DFT results

DFT (r2SCAN) predicts that PtCu4Au3 in I4/mmm has an EFG Vzz (Cu) of 1.16 ×10²¹ V/m², a quadrupole asymmetry parameter for copper of 0.42, a magnitude of CQ(Cu) of 6.17 MHz and a max. NQR freq. (Cu) of 3.18 MHz.
DFT (r2SCAN) gives monoclinic HfTiNb in C2/m, #12 an EFG Vzz (Hf) of -12.1 ×10²¹ V/m², a quadrupole asymmetry parameter for hafnium of 0.74, a magnitude of CQ(Hf) of 990 MHz, a max. NQR freq. (Hf) of 200 MHz, an EFG Vzz (Ti) of 1.85 ×10²¹ V/m² and a quadrupole asymmetry parameter for titanium of 0.61.
DFT (r2SCAN) predicts that monoclinic Ca₂Rh₂InSn₃ in Cm, #8 has an EFG Vzz (In) of 10.2 ×10²¹ V/m², a quadrupole asymmetry parameter for indium of 0.16, a magnitude of CQ(In) of 190 MHz and a max. NQR freq. (In) of 31.6 MHz.
DFT (r2SCAN) predicts that tetragonal Pd₉Sb₂Te in P4/mmm, #123 has an EFG Vzz (Sb) of -2.48 ×10²¹ V/m², a quadrupole asymmetry parameter for antimony of 0.00, a magnitude of CQ(Sb) of 32.5 MHz, a max. NQR freq. (Sb) of 9.75 MHz, an EFG Vzz (Te) of -3.80 ×10²¹ V/m² and a quadrupole asymmetry parameter for tellurium of 0.00.